Formula, Symmetry, Case, Theory, Remark, Result
Zn4S3Se, P3m1, "neutral vacancy on the Zn sublattice (site 4 of 4), 32 atoms per supercell", PBEsol+D3(BJ), "doubtful: the moment doesn't fit the electron count, so bands are partly filled on this k-mesh", calculated largest energy gap near the Fermi level 2.253 eV; calculated gap between the highest occupied and lowest unoccupied levels 0.000 eV
Cd2Br3Cl, Fmm2, -, PBE+D3(BJ), -, volume per atom 32 Å3/atom